Simulation summary

V_O near the interface of an amorphous Al$_{2}$O$_{3}$ layer on bixbyite In$_{2}$O$_{3}$(001), 4.8 Å into the bixbyite In2O3 from interface 2, at a site bonded to 4 In; HSE06 hybrid DFT (remark: one site in one model; not converged with the cell's size; this method missed its lab check; includes rebonding); vertical level above valence band of bixbyite In2O3 (charge +1 to 0): 3.08 eV; structural relaxation energy after vertical charging, q = +1 to q = 0: 0.62 eV; vertical level above valence band of bixbyite In2O3 (charge 0 to +1): 1.60 eV; structural relaxation energy after vertical charging, q = 0 to q = +1: 0.87 eV; mass-weighted structural difference between the equilibrium geometries in charge states +1 and 0: 7.2 amu^½ Å